formula	case	method	remark	energy change on moving the solute from a substitutional site in bulk Ru to the segregation site [eV]
Hf segregated to the coincidence interface between Ru(0001) and O-terminated alpha-quartz SiO2(0001)	most stable interstitial site, one solute atom per 0.82 nm², matched at 13:4 surface cells, rotated by 13.9°, SiO2 strained by -0.9% and -0.9%	r2SCAN	not checked against measurements; an idealized interface, with no sites tried inside the SiO2	-3.92
Zr at the coincidence interface of Ru(0001) with bcc Ta(110)	substitution at the Ru site under greatest compression, one solute per 0.76 nm², 6:5 surface-cell ratio, relative rotation 19.5°, Ta under 0.2% and -1.8% strain	r2SCAN	not checked against measurements; an idealized interface, with no sites tried inside the Ta	-0.02
Pd at the (20-21)[1-210] symmetric tilt grain boundary in hcp Ru	substituting for Ru 1.3 Å from the boundary plane, one solute atom per 0.72 nm²	r2SCAN	this method missed its lab check	-0.32